First-principles data

## [RuI(H2O)5]⁺(aq), S = 0 state in an octahedral environment
B3LYP-D4/C-PCM with 12 explicit outer waters results
average Ru–I bond length: 2.783 Å
Ru–water bond distance (avg.): 2.156 Å
number of H-bonds donated to outer-shell waters: 9
no. of H-bonds accepted from outer H₂O: 4